According to r²SCAN, zinc sulphide (ZnS) [F-43m] (in tension along [100], other stresses relaxed) has a true tensile stress (at 30% tensile strain) of 24.0 GPa.
According to r²SCAN, an ordered alloy with niobium at a site fraction x = 1/16 on the tungsten sublattice of tungsten (W) [Im-3m] (neutral W15Nb cell of symmetry Pm-3m, in tension along [100], other stresses relaxed) has a true tensile stress (at 1% tensile strain) of 4.39 GPa, a true tensile stress (at 2.5% tensile strain) of 10.4 GPa, a true tensile stress (at 5% tensile strain) of 18.6 GPa, a true tensile stress (at 7.5% tensile strain) of 24.9 GPa, a true tensile stress (at 10% tensile strain) of 29.3 GPa and a true tensile stress (at 12.5% tensile strain) of 31.4 GPa.
According to RPBE, an ordered alloy with selenium at a site fraction x = 1/16 on the molybdenum sublattice of molybdenum (Mo) [Im-3m] (neutral Mo15Se cell of symmetry Pm-3m, in tension along [100], other stresses relaxed) has a true tensile stress (at 13.8% tensile strain) of 21.9 GPa and a true tensile stress (at 15% tensile strain) of 20.9 GPa.
According to r²SCAN, ZnSe [F-43m] (in tension along [110], other stresses relaxed) has a true tensile stress (at 30% tensile strain) of 9.70 GPa, a true tensile stress (at 32.5% tensile strain) of 9.59 GPa and a true tensile stress (at 35% tensile strain) of 9.40 GPa.
At the r²SCAN level, NbN [Fm-3m] (in tension along [221], other stresses relaxed) (remark: in r2SCAN the structure is unstable, or nearly so, even before it's strained) shows a true tensile stress (at 8.8% tensile strain) of 13.1 GPa and a true tensile stress (at 10% tensile strain) of 10.3 GPa.
According to PBEsol, an ordered alloy with cadmium at a site fraction x = 1/8 on the indium sublattice of indium(III) phosphide (InP) [F-43m] (neutral In7CdP8 cell of symmetry F-43m, in tension along [111], other stresses relaxed) has a true tensile stress (at 15% tensile strain) of 11.9 GPa, a true tensile stress (at 17.5% tensile strain) of 12.6 GPa and a true tensile stress (at 18.8% tensile strain) of 12.6 GPa.
At the PBEsol level, nickel monosilicide (NiSi) [Pnma] (MnP-type structure, axes b < a < c, in uniaxial strain normal to (001), lateral lattice held) (remark: the structure may change to another form before the highest stress; not well converged with the k-mesh, so an early peak may not be real; past the first instability in r2SCAN) shows a true tensile stress (at 18% tensile strain) of 21.9 GPa, a true tensile stress (at 19.5% tensile strain) of 21.6 GPa, a true tensile stress (at 21% tensile strain) of 21.7 GPa, a true tensile stress (at 21.8% tensile strain) of 21.8 GPa, a true tensile stress (at 22.5% tensile strain) of 21.7 GPa and a true tensile stress (at 22.9% tensile strain) of 22.1 GPa.
According to PBEsol, vanadium mononitride (VN) [Fm-3m] (in tension along [111], other stresses relaxed) (remark: in r2SCAN the structure is unstable, or nearly so, even before it's strained) has a true tensile stress (at 45% tensile strain) of 112.4 GPa, a true tensile stress (at 47.5% tensile strain) of 113.7 GPa, a true tensile stress (at 50% tensile strain) of 114.5 GPa, a true tensile stress (at 52.5% tensile strain) of 114.7 GPa, a true tensile stress (at 55% tensile strain) of 114.0 GPa and a true tensile stress (at 57.5% tensile strain) of 112.0 GPa.
According to PBEsol, gallium antimonide (GaSb) [F-43m] (under a constant hydrostatic pressure of 4 GPa, in tension along [100], other stresses relaxed, stress and strain counted from the hydrostatic state) has a true tensile stress (at 26.2% tensile strain) of 12.6 GPa and a true tensile stress (at 27.5% tensile strain) of 11.8 GPa.
At the RPBE level, Re [P63/mmc] (in tension along [10-10], other stresses relaxed) (remark: in r2SCAN the structure is unstable, or nearly so, even before it's strained) shows a true tensile stress (at 15% tensile strain) of 38.3 GPa, a true tensile stress (at 17.5% tensile strain) of 41.2 GPa, a true tensile stress (at 20% tensile strain) of 42.9 GPa, a true tensile stress (at 22.5% tensile strain) of 43.5 GPa, a true tensile stress (at 25% tensile strain) of 43.4 GPa and a true tensile stress (at 27.5% tensile strain) of 41.6 GPa.
According to PBEsol, aluminium phosphide (AlP) [F-43m] (in tension along [110], other stresses relaxed) has a true tensile stress (at 15% tensile strain) of 13.2 GPa, a true tensile stress (at 17.5% tensile strain) of 14.3 GPa, a true tensile stress (at 20% tensile strain) of 14.8 GPa and a true tensile stress (at 22.5% tensile strain) of 14.6 GPa.
According to r²SCAN, beryllium telluride (BeTe) [F-43m] (in tension along [100], other stresses relaxed) has a true tensile stress (at 1% tensile strain) of 0.81 GPa, a true tensile stress (at 2.5% tensile strain) of 2.04 GPa, a true tensile stress (at 5% tensile strain) of 4.15 GPa, a true tensile stress (at 7.5% tensile strain) of 6.27 GPa, a true tensile stress (at 10% tensile strain) of 8.38 GPa and a true tensile stress (at 12.5% tensile strain) of 10.4 GPa.
At the r²SCAN level, ruthenium metal (Ru) [Fm-3m] (under a constant hydrostatic pressure of 8 GPa, in tension along [100], other stresses relaxed, stress and strain counted from the hydrostatic state) shows a true tensile stress (at 1% tensile strain) of 3.58 GPa, a true tensile stress (at 2.5% tensile strain) of 8.71 GPa, a true tensile stress (at 5% tensile strain) of 17.7 GPa and a true tensile stress (at 7.5% tensile strain) of 26.3 GPa.
At the r²SCAN level, zirconium dioxide (ZrO2) [P42/nmc] (tetragonal structure, in tension along [110], other stresses relaxed) shows a true tensile stress (at 1% tensile strain) of 4.26 GPa and a true tensile stress (at 2.5% tensile strain) of 10.5 GPa.
At the RPBE level, hafnium monocarbide (HfC) [Fm-3m] (in tension along [100], other stresses relaxed) shows a true tensile stress (at 1% tensile strain) of 4.24 GPa, a true tensile stress (at 2.5% tensile strain) of 9.71 GPa, a true tensile stress (at 5% tensile strain) of 16.9 GPa and a true tensile stress (at 7.5% tensile strain) of 22.0 GPa.
At the PBEsol level, Ni3Si [Pm-3m] (L12 structure, in tension along [111], other stresses relaxed) (remark: past the first instability in r2SCAN) shows a true tensile stress (at 10% tensile strain) of 26.3 GPa, a true tensile stress (at 12.5% tensile strain) of 30.0 GPa, a true tensile stress (at 15% tensile strain) of 32.6 GPa, a true tensile stress (at 17.5% tensile strain) of 34.3 GPa, a true tensile stress (at 20% tensile strain) of 35.3 GPa and a true tensile stress (at 22.5% tensile strain) of 35.6 GPa.
At the r²SCAN level, an ordered alloy with scandium at a site fraction x = 1/8 on the gallium sublattice of gallium(III) nitride (GaN) [P63mc] (wurtzite structure, neutral Ga7ScN8 cell of symmetry P3m1, in tension along [0001], other stresses relaxed) shows a true tensile stress (at 1% tensile strain) of 2.91 GPa, a true tensile stress (at 2.5% tensile strain) of 7.31 GPa, a true tensile stress (at 5% tensile strain) of 14.5 GPa, a true tensile stress (at 7.5% tensile strain) of 21.1 GPa, a true tensile stress (at 10% tensile strain) of 26.6 GPa and a true tensile stress (at 12.5% tensile strain) of 30.0 GPa.